## Q³ α-cristobalite SiO₂(101) surface (4.9 SiOH nm⁻²), band of the twist of CH2 bonded to C and Si (mixed with the rock of CH3 bonded to C; the lower in wavenumber of 2 such; one mode per cell) at the reacting site after the step O-H* + Si(nPr)Cl3 → O-Si(nPr)Cl2* + HCl, 1.6 nm² cell
GGA-PBEsol results
remark: such values missed their lab check in r2SCAN+rVV10; the product may have lower forms
ω_harm: 973 cm-1